Calculated properties

Crystal; Space group; Functional; Bulk modulus K [GPa]
ZrWMo intermetallic; Imma, #74; DFT (r2SCAN); 210
Sc2Cu2P3; R-3m; DFT (r2SCAN); 114
barium cobalt oxide (Ba₃Co₂O₉); R3̄c, #167; DFT (r2SCAN); 79
Sn₃Bi₂Te₂S₄; R3̄m, #166; r²SCAN+rVV10; 39